According to HSE06+D3(BJ), C₁₂H₁₀Cl₂ZnN₂O₄ (#2) has a computed energy band gap of 3.65 eV.

According to AK13, Ba1 Ca2 O1 Sb2 Sr1 (#107) has a computed energy band gap of 1.66 eV.

According to MGGAC, rock-salt TaC (+1.6% uniaxial strain along [110]) has a computed energy band gap of 0.00 eV.

At the DFT-PBEsol level, Ta4GaGeC2 (P-6m2) shows a computed energy band gap of 0.00 eV.